DFT results

Al0.5Ga0.5As0.625Sb0.375/AlAs0.6875Sb0.3125 on InP(110) by HSE06 + spin-orbit coupling => conduction band offset of AlAs<sub>0.6875</sub>Sb<sub>0.3125</sub> with respect to Al<sub>0.5</sub>Ga<sub>0.5</sub>As<sub>0.625</sub>Sb<sub>0.375</sub> 0.005 eV, valence band offset of Al<sub>0.5</sub>Ga<sub>0.5</sub>As<sub>0.625</sub>Sb<sub>0.375</sub> with respect to AlAs<sub>0.6875</sub>Sb<sub>0.3125</sub> 0.243 eV, calculated energy gap of Al<sub>0.5</sub>Ga<sub>0.5</sub>As<sub>0.625</sub>Sb<sub>0.375</sub> 1.338 eV, calculated energy gap of AlAs<sub>0.6875</sub>Sb<sub>0.3125</sub> 1.586 eV
AlSb/GaAsSb (Sb fraction 0.9375) interface, pseudomorphic on InP<sub>0.5625</sub>Sb<sub>0.4375</sub>(001) by HSE06 + spin-orbit coupling => conduction band offset of GaAs<sub>0.0625</sub>Sb<sub>0.9375</sub> with respect to AlSb -0.666 eV, valence band offset of AlSb with respect to GaAs<sub>0.0625</sub>Sb<sub>0.9375</sub> -0.506 eV, calculated energy gap of AlSb 1.541 eV, calculated energy gap of GaAs<sub>0.0625</sub>Sb<sub>0.9375</sub> 0.370 eV
β-Ga2O3/β-Al0.25Ga1.75O3 on β-AlGaO3(−201) by a dielectric-dependent hybrid + spin-orbit coupling => conduction band offset of β-Al<sub>0.25</sub>Ga<sub>1.75</sub>O<sub>3</sub> with respect to β-Ga<sub>2</sub>O<sub>3</sub> 0.176 eV, calculated energy gap of β-Ga<sub>2</sub>O<sub>3</sub> 5.244 eV, calculated energy gap of β-Al<sub>0.25</sub>Ga<sub>1.75</sub>O<sub>3</sub> 5.458 eV
HgCdS (Hg fraction 0.3125)/CdS interface, pseudomorphic on CdS(110) by HSE06 + spin-orbit coupling => conduction band offset of CdS with respect to Hg<sub>0.3125</sub>Cd<sub>0.6875</sub>S 0.386 eV, valence band offset of Hg<sub>0.3125</sub>Cd<sub>0.6875</sub>S with respect to CdS 0.244 eV, calculated energy gap of Hg<sub>0.3125</sub>Cd<sub>0.6875</sub>S 1.479 eV, calculated energy gap of CdS 2.109 eV
InAlAs (In fraction 0.75)/In<sub>0.25</sub>Al<sub>0.75</sub>As<sub>0.875</sub>P<sub>0.125</sub> interface, pseudomorphic on InP(001) by HSE06 + spin-orbit coupling => conduction band offset of In<sub>0.25</sub>Al<sub>0.75</sub>As<sub>0.875</sub>P<sub>0.125</sub> with respect to In<sub>0.75</sub>Al<sub>0.25</sub>As 0.561 eV, valence band offset of In<sub>0.75</sub>Al<sub>0.25</sub>As with respect to In<sub>0.25</sub>Al<sub>0.75</sub>As<sub>0.875</sub>P<sub>0.125</sub> 0.267 eV, calculated energy gap of In<sub>0.75</sub>Al<sub>0.25</sub>As 0.878 eV, calculated energy gap of In<sub>0.25</sub>Al<sub>0.75</sub>As<sub>0.875</sub>P<sub>0.125</sub> 1.707 eV
CaHf<sub>0.5</sub>Ge<sub>0.5</sub>O<sub>3</sub>/NaTaO<sub>3</sub> interface, pseudomorphic on CaHf<sub>0.5</sub>Ge<sub>0.5</sub>O<sub>3</sub>(001) by a dielectric-dependent hybrid + spin-orbit coupling (remark: this method failed a lab check: barrier for electrons) => conduction band offset of NaTaO<sub>3</sub> with respect to CaHf<sub>0.5</sub>Ge<sub>0.5</sub>O<sub>3</sub> -2.458 eV
In<sub>0.1875</sub>Al<sub>0.3125</sub>Ga<sub>0.5</sub>P/Zn<sub>0.125</sub>Mg<sub>0.875</sub>S<sub>0.875</sub>Te<sub>0.125</sub> interface, pseudomorphic on MgS(110) by HSE06 + spin-orbit coupling (remark: this method failed a lab check: barrier for electrons) => conduction band offset of Zn<sub>0.125</sub>Mg<sub>0.875</sub>S<sub>0.875</sub>Te<sub>0.125</sub> with respect to In<sub>0.1875</sub>Al<sub>0.3125</sub>Ga<sub>0.5</sub>P 0.201 eV
PbHfO<sub>3</sub>/BaTiO<sub>3</sub> interface, pseudomorphic on PbHfO<sub>3</sub>(001) by a dielectric-dependent hybrid + spin-orbit coupling (remark: this method failed a lab check: barrier for electrons) => conduction band offset of BaTiO<sub>3</sub> with respect to PbHfO<sub>3</sub> -0.925 eV